DFT results

Formula  Space group  Case  Method  Remark  Principal ¹⁷O hyperfine value (smallest in size) [MHz]  Principal ¹⁷O hyperfine value (middle in size) [MHz]  Principal ¹⁷O hyperfine value (largest in size) [MHz]  Core-polarization part of the isotropic ¹⁷O hyperfine coupling [MHz]
monoclinic HfO2  P21/c  C on O's site next to Zr on Hf's site, charge -1, spin 1/2, on the O site with 4 Hf at a mean 2.20 Å, about C1 symmetry, nucleus: O with 3 Hf at 2.12 to 2.28 Å and 1 Zr at 2.29 Å, 2.69 Å from the atom with the most spin  HSE  this charge is never the stable one  -11.6  -11.8  -26.8  3.77